## orthorhombic Hf4Bi5Sb3 (Fmm2)
DFT-PBEsol results
mixing energy relative to HfSb2 and HfBi2 in the P4/nmm structure: 4.377 meV atom⁻¹